DFT results

Compound & Symmetry & Case & Method & Formation energy from the elements [eV/atom] \\
\hline
Hf26Ru27Cu & Pm-3m & no spin & r²SCAN & -0.8 \\
Na2S2O7 & P-1 & - & r²SCAN & -1.7 \\